Simulation summary

When MgMnW2O8 [P2] (m/n superlattice, m = 1, n = 1) is calculated with HISS (remark: not the ground state), the m<sub>e</sub>* is 2.01 m₀.
When Ga4Se4TeS [Pmm2] (2 + 2 superlattice) is calculated with PBEsol (remark: doubtful), the m<sub>e</sub>* is 0.44 m₀.
We ran r2SCAN on α-PtO2 [P-3m1] and found that its m<sub>e</sub>* is 0.87 m₀.
We ran r2SCAN on CuCNSe [R3m, No. 160] and found that its m<sub>e</sub>* is 0.54 m₀.
We ran vdW-DF2 on HfTiFe<sub>3</sub>As<sub>2</sub> [R3m, No. 160] (SL with (m, n) = (2, 2)) (remark: doubtful) and found that its m<sub>e</sub>* is 6.87 m₀.
When Cd2HgSe2Te [Imm2] is calculated with EV93, the m<sub>e</sub>* is 0.06 m₀.
We ran r2SCAN on AgCuAl<sub>2</sub>Se<sub>2</sub>Te<sub>2</sub> [C2, No. 5] and found that its m<sub>e</sub>* is 0.16 m₀.
We ran BLYP on LaYTa2O8 [P2/c] (2 + 2 superlattice) and found that its m<sub>e</sub>* is 1.94 m₀.
We ran PBEsol on La<sub>2</sub>SeSF<sub>2</sub> [P2<sub>1</sub>/m, No. 11] (SL with (m, n) = (2, 2)) and found that its m<sub>e</sub>* is 0.44 m₀.
We ran optB88-vdW on SrSbO<sub>2</sub>Br [P2<sub>1</sub>/m, No. 11] and found that its m<sub>e</sub>* is 0.94 m₀.
We ran r2SCAN on MgSiAsP [P-4, No. 81] (SL with (m, n) = (2, 2)) and found that its m<sub>e</sub>* is 0.36 m₀.
We ran HSE06 on Na<sub>2</sub>Sr<sub>2</sub>ZnHgBi<sub>2</sub> [P-4m2, No. 115] (SL with (m, n) = (2, 2)) and found that its m<sub>e</sub>* is 0.18 m₀.
We ran PBEsol on La<sub>2</sub>AgAuO<sub>4</sub> [P2, No. 3] (SL with (m, n) = (2, 2)) and found that its m<sub>e</sub>* is 0.53 m₀.
When Al<sub>2</sub>Si<sub>2</sub>SbP [Pc, No. 7] (SL with (m, n) = (2, 2)) is calculated with HSE06, the m<sub>e</sub>* is 0.35 m₀.
When Ba<sub>4</sub>AgAuO<sub>4</sub>F<sub>2</sub> [C2/m, No. 12] is calculated with HISS+SOC (remark: doubtful), the m<sub>e</sub>* is 0.82 m₀.
We ran r2SCAN on Mg<sub>2</sub>ZnCdSSe<sub>3</sub> [Cm, No. 8] (SL with (m, n) = (2, 2)) and found that its m<sub>e</sub>* is 0.17 m₀.
When Ag<sub>2</sub>AlGaO<sub>4</sub> [R-3m, No. 166] (SL with (m, n) = (1, 1)) is calculated with vdW-DF2, the m<sub>e</sub>* is 0.41 m₀.
We ran MS2 on TiGeO<sub>4</sub> [I4<sub>1</sub>/a, No. 88] (remark: doubtful) and found that its m<sub>e</sub>* is 3.19 m₀.
When TiO<sub>2</sub> [I4<sub>1</sub>/amd, No. 141] is calculated with HSE06, the m<sub>e</sub>* is 0.91 m₀. Measurements on TiO2 (anatase, I41/amd) find an electron mass of 1 m_e (smallest effective mass, slightly oxygen-deficient).
When cubic LaAlO<sub>3</sub> [Pm-3m, No. 221] is calculated with LDA, the m<sub>e</sub>* is 0.52 m₀.
When KRbCu<sub>2</sub>C<sub>4</sub> [P4/mmm, No. 123] (SL with (m, n) = (1, 1)) is calculated with r2SCAN (remark: doubtful), the m<sub>e</sub>* is 0.60 m₀.
When LiNbFePb [F-43m] is calculated with BEEF-vdW, the m<sub>e</sub>* is 0.47 m₀.
When Fr<sub>2</sub>PtH<sub>2</sub> [I4/mmm, No. 139] is calculated with r2SCAN, the m<sub>e</sub>* is 0.34 m₀.
When AlVO4 [Fd-3m] is calculated with BLYP, the m<sub>e</sub>* is 2.68 m₀.